Relaxed structures from a DFT study of the etch step (*Si)3SiBr + HCl(g) → (*Si)2SiBrCl + *SiH (HCl breaking the Si-Si back bond) on Si(111), with one H on each top Si atom

They can include metastable forms, forms that only their symmetry keeps from distorting, and reference structures, such as a clean host or a free molecule. Many lattices were held, and may come from another functional. Learned potentials proposed many of the starting structures, and made any amorphous part.

A slab (1 Br, 1 Cl, 18 H and 54 Si atoms), relaxed in r2SCAN+rVV10 with the first 27 atoms held:
74
Lattice="11.531 0 0 -5.7655 9.9861 0 0 0 25" pbc="T T F"
H 1.922 1.11 6
H 5.765 1.11 6
H 9.609 1.11 6
H 0 4.438 6
H 3.844 4.438 6
H 7.687 4.438 6
H -1.922 7.767 6
H 1.922 7.767 6
H 5.766 7.767 6
Si 1.922 1.11 7.496
Si 5.765 1.11 7.496
Si 9.609 1.11 7.496
Si 0 4.438 7.496
Si 3.844 4.438 7.496
Si 7.687 4.438 7.496
Si -1.922 7.767 7.496
Si 1.922 7.767 7.496
Si 5.766 7.767 7.496
Si 0 0 8.28
Si 3.844 0 8.28
Si 7.687 0 8.28
Si -1.922 3.329 8.28
Si 1.922 3.329 8.28
Si 5.766 3.329 8.28
Si -3.844 6.657 8.28
Si 0 6.657 8.28
Si 3.844 6.657 8.28
Si 0.001 0 10.628
Si 7.688 0 10.63
Si 1.919 3.327 10.627
Si 5.769 3.326 10.628
Si 9.608 3.327 10.629
Si -3.84 6.659 10.627
Si 0 6.657 10.626
Si 3.844 6.66 10.627
Si -1.922 9.981 10.627
Si -0.001 2.218 11.418
Si 3.844 2.217 11.404
Si 7.689 2.217 11.423
Si -1.92 5.546 11.413
Si 1.924 5.547 11.408
Si 5.767 5.548 11.404
Si -3.844 8.876 11.417
Si 0.002 8.874 11.414
Si 3.845 8.878 11.418
Si -0.002 2.218 13.769
Si 3.843 2.199 13.754
Si 7.686 2.219 13.777
Si -1.919 5.549 13.762
Si 1.911 5.555 13.761
Si 5.783 5.558 13.754
Si -3.842 8.876 13.768
Si 0.001 8.873 13.763
Si 3.846 8.879 13.769
Si 1.918 1.108 14.534
Si 5.766 1.103 14.531
Si 9.609 1.109 14.538
Si -0.001 4.434 14.533
Si 3.851 4.434 14.455
Si 7.694 4.44 14.531
Si -1.919 7.765 14.527
Si 1.926 7.77 14.534
Si 5.766 7.77 14.534
H 1.928 1.108 16.027
H 5.746 1.089 16.023
H 9.613 1.107 16.032
H -0.003 4.442 16.026
H 7.697 4.466 16.023
H -1.917 7.764 16.022
H 1.919 7.767 16.028
H 5.771 7.762 16.028
Br 3.845 4.437 16.73
H 5.904 3.271 17.73
Cl 6.85 2.711 18.401

A slab (1 Br, 1 Cl, 18 H and 54 Si atoms), relaxed in r2SCAN+rVV10 with the first 27 atoms held:
74
Lattice="11.531 0 0 -5.7655 9.9861 0 0 0 25" pbc="T T F"
H 1.922 1.11 6
H 5.765 1.11 6
H 9.609 1.11 6
H 0 4.438 6
H 3.844 4.438 6
H 7.687 4.438 6
H -1.922 7.767 6
H 1.922 7.767 6
H 5.766 7.767 6
Si 1.922 1.11 7.496
Si 5.765 1.11 7.496
Si 9.609 1.11 7.496
Si 0 4.438 7.496
Si 3.844 4.438 7.496
Si 7.687 4.438 7.496
Si -1.922 7.767 7.496
Si 1.922 7.767 7.496
Si 5.766 7.767 7.496
Si 0 0 8.28
Si 3.844 0 8.28
Si 7.687 0 8.28
Si -1.922 3.329 8.28
Si 1.922 3.329 8.28
Si 5.766 3.329 8.28
Si -3.844 6.657 8.28
Si 0 6.657 8.28
Si 3.844 6.657 8.28
Si 11.53 -0.001 10.628
Si -1.922 3.328 10.629
Si 1.92 3.326 10.628
Si 5.768 3.326 10.628
Si -3.84 6.659 10.627
Si -0.003 6.658 10.626
Si 3.844 6.66 10.628
Si -1.922 9.983 10.626
Si 1.923 9.984 10.629
Si 0 2.217 11.417
Si 3.845 2.217 11.41
Si 7.69 2.216 11.417
Si -1.921 5.546 11.416
Si 1.922 5.547 11.405
Si 5.768 5.547 11.405
Si -3.844 8.878 11.414
Si 0.001 8.876 11.413
Si 3.845 8.876 11.421
Si -0.001 2.215 13.768
Si 3.845 2.202 13.765
Si 7.691 2.216 13.768
Si -1.92 5.547 13.767
Si 1.907 5.555 13.756
Si 5.784 5.557 13.755
Si -3.841 8.877 13.763
Si 0 8.876 13.762
Si 3.845 8.874 13.775
Si 1.918 1.107 14.537
Si 5.773 1.105 14.535
Si 9.611 1.106 14.535
Si -0.001 4.432 14.532
Si 3.846 4.443 14.458
Si 7.692 4.434 14.532
Si -1.92 7.767 14.527
Si 1.919 7.768 14.531
Si 5.771 7.77 14.533
H 1.919 1.099 16.03
H 5.774 1.096 16.029
H 9.611 1.11 16.029
H 0.001 4.44 16.025
H 7.689 4.441 16.026
H -1.919 7.77 16.021
H 1.898 7.759 16.023
H 5.793 7.761 16.025
Br 3.851 4.428 16.733
H 3.863 6.787 17.757
Cl 3.853 7.896 18.413

A slab (1 Br, 1 Cl, 18 H and 54 Si atoms), relaxed in r2SCAN+rVV10 with the first 27 atoms held:
74
Lattice="11.531 0 0 -5.7655 9.9861 0 0 0 25" pbc="T T F"
H 1.922 1.11 6
H 5.765 1.11 6
H 9.609 1.11 6
H 0 4.438 6
H 3.844 4.438 6
H 7.687 4.438 6
H -1.922 7.767 6
H 1.922 7.767 6
H 5.766 7.767 6
Si 1.922 1.11 7.496
Si 5.765 1.11 7.496
Si 9.609 1.11 7.496
Si 0 4.438 7.496
Si 3.844 4.438 7.496
Si 7.687 4.438 7.496
Si -1.922 7.767 7.496
Si 1.922 7.767 7.496
Si 5.766 7.767 7.496
Si 0 0 8.28
Si 3.844 0 8.28
Si 7.687 0 8.28
Si -1.922 3.329 8.28
Si 1.922 3.329 8.28
Si 5.766 3.329 8.28
Si -3.844 6.657 8.28
Si 0 6.657 8.28
Si 3.844 6.657 8.28
Si 3.855 0.041 10.646
Si 11.515 0 10.624
Si 5.757 3.333 10.635
Si 9.601 3.314 10.624
Si 0.04 6.645 10.646
Si 3.841 6.648 10.635
Si -3.799 6.684 10.569
Si 1.912 9.98 10.628
Si 1.915 3.324 10.654
Si -1.914 5.547 11.346
Si 5.825 5.583 11.302
Si -3.838 8.885 11.347
Si -0.012 2.211 11.436
Si 7.673 2.212 11.415
Si -0.007 8.871 11.423
Si 3.831 8.867 11.415
Si 3.833 2.261 11.518
Si 1.952 5.516 11.518
Si 5.839 5.587 13.611
Si -1.996 5.545 13.661
Si -3.886 8.812 13.662
Si -0.045 2.194 13.794
Si 7.643 2.194 13.767
H 4.546 4.833 13.761
Si -0.036 8.857 13.775
Si 3.799 8.85 13.767
Si 3.768 2.157 13.925
Si 1.834 5.513 13.925
Si 1.833 0.971 14.526
Si 9.561 1.081 14.535
Si -0.161 4.432 14.524
Si 7.66 4.422 14.478
Si -1.975 7.737 14.481
Si 5.735 7.746 14.479
Si 5.743 1.076 14.585
Si 1.881 7.764 14.585
Si 3.282 4.112 15.206
H 1.787 0.736 15.993
H 9.559 1.079 16.029
H -0.393 4.509 15.99
H 7.709 4.499 15.966
H -2.018 7.71 15.975
H 5.827 7.751 15.966
H 5.817 1.042 16.077
H 1.89 7.843 16.077
Cl 4.742 4.948 16.445
Br 2.016 3.39 16.962

A slab (1 Br, 1 Cl, 18 H and 54 Si atoms), relaxed in r2SCAN+rVV10 with the first 27 atoms held:
74
Lattice="11.531 0 0 -5.7655 9.9861 0 0 0 27.5" pbc="T T F"
H 1.922 1.11 6
H 5.765 1.11 6
H 9.609 1.11 6
H 0 4.438 6
H 3.844 4.438 6
H 7.687 4.438 6
H -1.922 7.767 6
H 1.922 7.767 6
H 5.766 7.767 6
Si 1.922 1.11 7.496
Si 5.765 1.11 7.496
Si 9.609 1.11 7.496
Si 0 4.438 7.496
Si 3.844 4.438 7.496
Si 7.687 4.438 7.496
Si -1.922 7.767 7.496
Si 1.922 7.767 7.496
Si 5.766 7.767 7.496
Si 0 0 8.28
Si 3.844 0 8.28
Si 7.687 0 8.28
Si -1.922 3.329 8.28
Si 1.922 3.329 8.28
Si 5.766 3.329 8.28
Si -3.844 6.657 8.28
Si 0 6.657 8.28
Si 3.844 6.657 8.28
Si 0 0 10.627
Si 7.688 0.002 10.629
Si 1.92 3.328 10.628
Si 5.769 3.327 10.628
Si 9.608 3.327 10.629
Si -3.84 6.659 10.626
Si 0 6.658 10.627
Si 3.844 6.66 10.628
Si -1.921 9.983 10.626
Si 0 2.218 11.415
Si 3.844 2.218 11.404
Si 7.688 2.219 11.425
Si -1.919 5.546 11.411
Si 1.924 5.547 11.411
Si 5.767 5.548 11.404
Si -3.843 8.877 11.414
Si 0.002 8.876 11.412
Si 3.844 8.878 11.416
Si 0 2.217 13.766
Si 3.846 2.199 13.753
Si 7.688 2.219 13.78
Si -1.917 5.549 13.759
Si 1.913 5.553 13.765
Si 5.784 5.557 13.754
Si -3.841 8.875 13.764
Si 0.002 8.873 13.76
Si 3.844 8.879 13.766
Si 1.92 1.108 14.529
Si 5.767 1.1 14.531
Si 9.612 1.109 14.536
Si -0.001 4.433 14.533
Si 3.854 4.433 14.461
Si 7.696 4.443 14.53
Si -1.919 7.765 14.525
Si 1.925 7.771 14.534
Si 5.766 7.771 14.529
H 1.93 1.105 16.023
H 5.74 1.083 16.023
H 9.618 1.105 16.03
H -0.008 4.439 16.027
H 7.702 4.476 16.021
H -1.918 7.764 16.02
H 1.917 7.773 16.028
H 5.772 7.765 16.023
Br 3.856 4.431 16.736
H 5.94 3.233 17.726
Cl 6.929 2.673 18.333

A slab (1 Br, 1 Cl, 18 H and 54 Si atoms), relaxed in r2SCAN+rVV10 with the first 27 atoms held:
74
Lattice="11.531 0 0 -5.7655 9.9861 0 0 0 27.5" pbc="T T F"
H 1.922 1.11 6
H 5.765 1.11 6
H 9.609 1.11 6
H 0 4.438 6
H 3.844 4.438 6
H 7.687 4.438 6
H -1.922 7.767 6
H 1.922 7.767 6
H 5.766 7.767 6
Si 1.922 1.11 7.496
Si 5.765 1.11 7.496
Si 9.609 1.11 7.496
Si 0 4.438 7.496
Si 3.844 4.438 7.496
Si 7.687 4.438 7.496
Si -1.922 7.767 7.496
Si 1.922 7.767 7.496
Si 5.766 7.767 7.496
Si 0 0 8.28
Si 3.844 0 8.28
Si 7.687 0 8.28
Si -1.922 3.329 8.28
Si 1.922 3.329 8.28
Si 5.766 3.329 8.28
Si -3.844 6.657 8.28
Si 0 6.657 8.28
Si 3.844 6.657 8.28
Si 7.684 0.028 10.643
Si -1.914 3.323 10.64
Si 1.928 3.319 10.625
Si 5.768 3.333 10.633
Si 7.676 6.649 10.634
Si -0.031 6.654 10.636
Si 3.803 6.683 10.585
Si -5.753 9.984 10.627
Si -1.915 9.978 10.629
Si 5.703 5.574 11.34
Si 0.012 2.212 11.426
Si 3.854 2.211 11.41
Si 1.91 5.548 11.365
Si -3.834 8.866 11.418
Si 0.009 8.876 11.424
Si 3.846 8.884 11.389
Si 7.695 2.251 11.474
Si -1.946 5.527 11.461
Si 1.988 5.549 13.693
Si 5.699 5.589 13.665
Si 3.898 8.819 13.724
Si 0.04 2.201 13.779
Si 3.884 2.181 13.763
Si 7.758 2.161 13.848
H 6.971 4.837 13.84
Si -1.817 5.528 13.826
Si -3.8 8.85 13.77
Si 0.038 8.863 13.776
Si 9.681 1.006 14.523
Si 1.96 1.082 14.536
Si 0.134 4.437 14.514
Si 3.859 4.408 14.472
Si 1.971 7.745 14.51
Si 5.81 7.745 14.525
Si 5.802 1.089 14.571
Si -1.878 7.753 14.562
Si 8.429 4.037 15.109
H 9.694 0.938 16.014
H 1.963 1.079 16.029
H 9.458 3.44 16.012
H 0.193 4.48 16.002
H 1.98 7.722 16.003
H 5.761 7.733 16.015
H 5.755 1.071 16.063
H -1.885 7.782 16.055
Cl 7.169 4.837 16.554
Br 3.634 4.439 16.71

A slab (1 Br, 1 Cl, 18 H and 54 Si atoms), relaxed in r2SCAN+rVV10 with the first 27 atoms held:
74
Lattice="11.531 0 0 -5.7655 9.9861 0 0 0 27.5" pbc="T T F"
H 1.922 1.11 6
H 5.765 1.11 6
H 9.609 1.11 6
H 0 4.438 6
H 3.844 4.438 6
H 7.687 4.438 6
H -1.922 7.767 6
H 1.922 7.767 6
H 5.766 7.767 6
Si 1.922 1.11 7.496
Si 5.765 1.11 7.496
Si 9.609 1.11 7.496
Si 0 4.438 7.496
Si 3.844 4.438 7.496
Si 7.687 4.438 7.496
Si -1.922 7.767 7.496
Si 1.922 7.767 7.496
Si 5.766 7.767 7.496
Si 0 0 8.28
Si 3.844 0 8.28
Si 7.687 0 8.28
Si -1.922 3.329 8.28
Si 1.922 3.329 8.28
Si 5.766 3.329 8.28
Si -3.844 6.657 8.28
Si 0 6.657 8.28
Si 3.844 6.657 8.28
Si -0.006 0.009 10.626
Si 3.846 0.018 10.637
Si 7.677 0.001 10.623
Si -1.908 3.314 10.624
Si 1.929 3.335 10.648
Si 5.751 3.323 10.63
Si -3.838 6.666 10.604
Si 0.033 6.655 10.634
Si 3.827 6.661 10.627
Si -1.914 5.547 11.334
Si 0.012 2.22 11.447
Si 7.685 2.224 11.397
Si 5.771 5.552 11.365
Si -3.844 8.875 11.372
Si -0.006 8.876 11.42
Si 3.834 8.885 11.405
Si 3.841 2.233 11.482
Si 1.946 5.537 11.499
Si -1.819 5.561 13.643
Si 7.665 2.16 13.742
Si 5.383 5.602 13.67
Si -3.873 8.83 13.696
Si 3.797 8.896 13.75
Si 0.015 2.211 13.809
Si -0.019 8.868 13.771
Si 3.816 2.206 13.864
Si 1.962 5.528 13.897
H 6.83 5.243 14.317
Si 9.609 1.108 14.532
Si -1.952 7.741 14.489
Si 5.712 7.781 14.473
Si 1.904 1.018 14.556
Si 5.747 1.088 14.57
Si 8.039 4.282 14.589
Si 0.001 4.438 14.567
Si 1.901 7.777 14.563
Si 3.748 4.312 14.935
H 1.865 0.799 16.025
H 9.57 1.102 16.025
H -0.351 4.56 16.004
H -1.974 7.689 15.982
H 5.738 7.753 15.963
H 5.816 1.067 16.061
H 8.077 4.33 16.072
H 1.913 7.852 16.055
Cl 5.145 4.683 16.525
Br 2.23 3.596 16.728

A slab (1 Br, 1 Cl, 18 H and 54 Si atoms), relaxed in r2SCAN+rVV10 with the first 27 atoms held:
74
Lattice="11.531 0 0 -5.7655 9.9861 0 0 0 27.5" pbc="T T F"
H 1.922 1.11 6
H 5.765 1.11 6
H 9.609 1.11 6
H 0 4.438 6
H 3.844 4.438 6
H 7.687 4.438 6
H -1.922 7.767 6
H 1.922 7.767 6
H 5.766 7.767 6
Si 1.922 1.11 7.496
Si 5.765 1.11 7.496
Si 9.609 1.11 7.496
Si 0 4.438 7.496
Si 3.844 4.438 7.496
Si 7.687 4.438 7.496
Si -1.922 7.767 7.496
Si 1.922 7.767 7.496
Si 5.766 7.767 7.496
Si 0 0 8.28
Si 3.844 0 8.28
Si 7.687 0 8.28
Si -1.922 3.329 8.28
Si 1.922 3.329 8.28
Si 5.766 3.329 8.28
Si -3.844 6.657 8.28
Si 0 6.657 8.28
Si 3.844 6.657 8.28
Si 3.83 0.005 10.645
Si 11.519 0.001 10.625
Si 1.912 3.322 10.646
Si 5.742 3.293 10.632
Si 9.604 3.317 10.626
Si -0.002 6.644 10.645
Si 7.655 6.637 10.583
Si 3.805 6.654 10.632
Si 1.909 9.979 10.63
Si 5.721 5.519 11.331
Si -0.01 2.212 11.432
Si 7.68 2.211 11.418
Si -1.948 5.539 11.373
Si -3.863 8.855 11.372
Si -0.013 8.869 11.422
Si 3.834 8.873 11.416
Si 3.824 2.23 11.484
Si 1.925 5.524 11.482
H 7.571 6.594 12.942
Si 6.375 5.9 13.539
Si -1.906 5.531 13.706
Si -3.846 8.899 13.706
Si 0.007 2.223 13.786
Si 7.681 2.19 13.77
Si -0.025 8.862 13.774
Si 3.818 8.884 13.767
Si 3.852 2.213 13.873
Si 1.919 5.555 13.871
Si 1.918 1.065 14.513
Si 9.611 1.108 14.535
Si -0.042 4.456 14.512
Si -1.955 7.746 14.507
Si 5.779 1.083 14.579
Si 7.789 4.374 14.562
Si 1.908 7.79 14.575
Si 5.762 7.888 14.562
Si 3.349 4.153 15.128
H 1.88 0.868 15.987
H 9.602 1.1 16.03
H 7.796 4.407 16.05
H -0.227 4.525 15.987
H -1.954 7.746 16.003
H 5.819 1.059 16.072
H 1.913 7.837 16.068
H 5.789 7.882 16.051
Cl 4.894 5.051 16.177
Br 2.22 3.503 16.974

A slab (1 Br, 1 Cl, 18 H and 54 Si atoms), relaxed in r2SCAN+rVV10 with the first 27 atoms held:
74
Lattice="11.531 0 0 -5.7655 9.9861 0 0 0 27.5" pbc="T T F"
H 1.922 1.11 6
H 5.765 1.11 6
H 9.609 1.11 6
H 0 4.438 6
H 3.844 4.438 6
H 7.687 4.438 6
H -1.922 7.767 6
H 1.922 7.767 6
H 5.766 7.767 6
Si 1.922 1.11 7.496
Si 5.765 1.11 7.496
Si 9.609 1.11 7.496
Si 0 4.438 7.496
Si 3.844 4.438 7.496
Si 7.687 4.438 7.496
Si -1.922 7.767 7.496
Si 1.922 7.767 7.496
Si 5.766 7.767 7.496
Si 0 0 8.28
Si 3.844 0 8.28
Si 7.687 0 8.28
Si -1.922 3.329 8.28
Si 1.922 3.329 8.28
Si 5.766 3.329 8.28
Si -3.844 6.657 8.28
Si 0 6.657 8.28
Si 3.844 6.657 8.28
Si 0.001 -0.001 10.628
Si 7.688 0.001 10.629
Si 1.92 3.326 10.627
Si 5.769 3.327 10.628
Si 9.608 3.327 10.629
Si -3.84 6.658 10.627
Si 0 6.657 10.626
Si 3.844 6.659 10.627
Si -1.921 9.982 10.627
Si -0.001 2.217 11.416
Si 3.844 2.217 11.404
Si 7.689 2.218 11.424
Si -1.919 5.545 11.413
Si 1.925 5.546 11.408
Si 5.767 5.548 11.404
Si -3.844 8.876 11.415
Si 0.003 8.875 11.412
Si 3.845 8.877 11.416
Si -0.002 2.217 13.767
Si 3.845 2.199 13.755
Si 7.687 2.219 13.777
Si -1.918 5.547 13.761
Si 1.912 5.552 13.761
Si 5.784 5.558 13.754
Si -3.842 8.876 13.766
Si 0.001 8.872 13.761
Si 3.844 8.878 13.767
Si 1.919 1.109 14.531
Si 5.767 1.101 14.531
Si 9.609 1.108 14.537
Si -0.001 4.433 14.532
Si 3.853 4.434 14.459
Si 7.695 4.44 14.532
Si -1.919 7.765 14.526
Si 1.925 7.768 14.532
Si 5.765 7.771 14.531
H 1.928 1.109 16.025
H 5.746 1.085 16.023
H 9.614 1.106 16.031
H -0.003 4.441 16.026
H 7.697 4.467 16.024
H -1.917 7.764 16.021
H 1.918 7.765 16.025
H 5.77 7.764 16.025
Br 3.845 4.442 16.732
H 5.909 3.26 17.721
Cl 6.858 2.695 18.384

A slab (1 Br, 1 Cl, 18 H and 54 Si atoms), relaxed in r2SCAN+rVV10 with the first 27 atoms held:
74
Lattice="11.531 0 0 -5.7655 9.9861 0 0 0 27.5" pbc="T T F"
H 1.922 1.11 6
H 5.765 1.11 6
H 9.609 1.11 6
H 0 4.438 6
H 3.844 4.438 6
H 7.687 4.438 6
H -1.922 7.767 6
H 1.922 7.767 6
H 5.766 7.767 6
Si 1.922 1.11 7.496
Si 5.765 1.11 7.496
Si 9.609 1.11 7.496
Si 0 4.438 7.496
Si 3.844 4.438 7.496
Si 7.687 4.438 7.496
Si -1.922 7.767 7.496
Si 1.922 7.767 7.496
Si 5.766 7.767 7.496
Si 0 0 8.28
Si 3.844 0 8.28
Si 7.687 0 8.28
Si -1.922 3.329 8.28
Si 1.922 3.329 8.28
Si 5.766 3.329 8.28
Si -3.844 6.657 8.28
Si 0 6.657 8.28
Si 3.844 6.657 8.28
Si 0.001 -0.001 10.627
Si 7.688 0 10.629
Si -1.922 3.33 10.626
Si 1.921 3.327 10.627
Si 5.768 3.328 10.628
Si -3.841 6.658 10.627
Si -0.001 6.659 10.628
Si 3.844 6.659 10.628
Si -1.921 9.983 10.627
Si -0.002 2.219 11.41
Si 3.845 2.217 11.408
Si 7.69 2.219 11.414
Si -1.921 5.547 11.416
Si 1.923 5.547 11.408
Si 5.767 5.547 11.409
Si -3.843 8.876 11.415
Si 0.002 8.877 11.417
Si 3.845 8.877 11.416
Si -0.002 2.218 13.757
Si 3.845 2.194 13.761
Si 7.691 2.219 13.762
Si -1.92 5.55 13.766
Si 1.911 5.552 13.761
Si 5.781 5.555 13.763
Si -3.841 8.874 13.765
Si 0.002 8.874 13.767
Si 3.846 8.875 13.768
Si 1.912 1.106 14.528
Si 5.777 1.105 14.531
Si 9.612 1.109 14.526
Si -0.003 4.432 14.53
Si 3.847 4.429 14.462
Si 7.695 4.434 14.532
Si -1.92 7.768 14.532
Si 1.926 7.767 14.535
Si 5.768 7.77 14.536
H 1.899 1.106 16.02
H 5.786 1.106 16.024
H 9.614 1.113 16.02
H -0.003 4.435 16.024
H 7.696 4.44 16.026
H -1.921 7.769 16.026
H 1.919 7.764 16.029
H 5.779 7.773 16.03
Br 3.847 4.436 16.738
H 3.82 2.07 17.726
Cl 3.78 0.95 18.363
